DFT results

| Crystal | Space group | Theory | Energy of mixing from Co3Al and Co3Ga in the Fm-3m structure [meV/atom] | Poisson's ratio (Hill average) | Longitudinal speed of sound in a polycrystal [km/s] | Transverse speed of sound in a polycrystal [km/s] | Elastic Debye temperature [K] |
|---|---|---|---|---|---|---|---|
| AlCo<sub>9</sub>Ga<sub>2</sub> | Immm, No. 71 | r²SCAN | -1.349 | 0.296 | 5.937 | 3.194 | 471.7 |